DFT results

HfO3Pu in Pnma by r2SCAN+U → electron occupation of the 6d subshell per plutonium atom 1.0, Pu 6d-band center vs. VBM (occupied states) -6.37 eV, electron occupation of the 5f subshell per plutonium atom 5.8, Pu 5f-band center vs. VBM (occupied states) -0.53 eV, electron occupation of the 5d subshell per hafnium atom 1.8, Hf 5d-band center vs. VBM (occupied states) -6.98 eV
Er3NiAl3Ge2 in P-62m by DFT-r2SCAN → unsigned quadrupole coupling constant (QCC) of Al 5.99 MHz, highest nuclear quadrupole resonance frequency of aluminum 1.78 MHz, EFG V_zz (Ge) -9.77 ×10²¹ V/m², germanium electric field gradient (EFG) asymmetry parameter 0.00, unsigned quadrupole coupling constant (QCC) of Ge 46.3 MHz, highest nuclear quadrupole resonance frequency of germanium 7.72 MHz
MnO4Pd in P2_1/c by DFT-HSE06 → calculated energy gap 1.5 eV
La2PdZn5 in Cmcm by DFT-r2SCAN → La 5d partial density of states at the Fermi level per eV per La atom 1.08, La 4f partial density of states at the Fermi level per eV per La atom 0.12, Pd 4d partial density of states at the Fermi level per eV per Pd atom 0.11, Zn 3d partial density of states at the Fermi level per eV per Zn atom 0.009